[r²SCAN+rVV10] (2×1)-reconstructed Si(100) surface with each dimer atom capped by a single Br, band of the Si-Br stretch of Br bonded to Si (mixed with the motion of the slab's own bonds; 8 modes per cell), 1.2 nm² surface cell (remark: not checked against measurements; this method's intensities are noisy on Si and Ge, and weak ones by twofold or more; less sure, as it couples to atoms that were held): infrared intensity (per cell, field normal to the surface) = 54 km/mol
[rev-vdW-DF2] hydroxylated (101) face of α-cristobalite SiO2 with 4.9 OH nm⁻² present as single silanols, band of the bend of OH bonded to Si (mixed with the bend of CH bonded to two C and Hf; the higher in wavenumber of 2 such; one mode per cell) at the reacting site after the step O-H* + Hf(MeCp)2Me(OMe) → O-Hf(MeCp)2(OMe)* + CH4, 1.6 nm² surface cell (remark: not checked against measurements; the product may have lower forms): infrared intensity (per cell, field normal to the surface) = 28 km/mol